Simulation summary

We ran r2SCAN meta-GGA on CoGe in #194 and found that its atomic volume is 13.3 Å^3/atom. When ZrCoZn5 in #123 is calculated with TM, the density of states within about 0.2 eV of the Fermi energy is 0.655 states/eV per atom. When CrCo2 in #63 is calculated with r²SCAN-L, the density of states within about 0.2 eV of the Fermi energy is 1.145 states/eV per atom. We ran DFT-LDA on FeNiB2 in Amm2 and found that its density of states within about 0.2 eV of the Fermi energy is 0.533 states/eV per atom, its mean Fermi velocity ⟨v_F⟩ is 2.527 10⁵ m/s, its spin polarization near the Fermi level is -5.10 % and its largest local spin magnetic moment μ_spin is 0.710 μ_B. We ran HSE06 hybrid DFT on Pd2AgCu3 in #139 and found that its heat of formation is -0.16 eV atom⁻¹. When V3WSi2C6 in #156 (in the Nb3WSi2C6 lattice) is calculated with r²SCAN+rVV10, the density of states within about 0.4 eV of the Fermi energy is 0.550 states/eV per atom. When Au3InSb2 in #63 (uniaxially strained by +1% along [100]) is calculated with HSE06 hybrid DFT, the density of states within about 0.4 eV of the Fermi energy is 0.312 states/eV per atom. We ran HLE17 on CO2 in Pbcn (at 4 GPa) (remark: doubtful) and found that its harmonic average of the effective mass of holes over crystal directions is 2.939 m₀. When Cu2PbSeS2 in Cc is calculated with GGA-PBEsol, the atomic volume is 21.6 Å^3/atom. We ran PET-MAD-S 1.6 (machine-learned potential) on Sn4C2AsSe in #187 and found that its heat of formation is 0.68 eV atom⁻¹. When C8H5BrN2O6 in #2 is calculated with rVV10 (remark: doubtful), the harmonic average of the effective mass of holes over crystal directions is 5.852 m₀. When Sr4Hf3RuO12 in P4/mmm is calculated with SevenNet-0 (machine-learned potential), the lowest optical-branch frequency at the BZ center (negative for an imaginary mode) is 26.45 cm⁻¹. When Ni3SbI3 in Pm (on the lattice of Zn3SbI3) is calculated with LAK, the magnetic moment is 0.64 μB per atom. We ran PET-OMAD-S (machine-learned potential) on CaAl2As2 in R-3m and found that its atomic volume is 22.9 Å^3/atom. We ran DFT-LDA on ScSb3Se4Te2 in #8 (uniaxially strained by -1% along [010]) and found that its effective mass of electrons is 0.29 m₀. When La2Ir3RhGe4 in #115 is calculated with PET-OMat-S (machine-learned potential) (remark: without LO-TO splitting), the highest Γ-point phonon frequency is 247 cm⁻¹.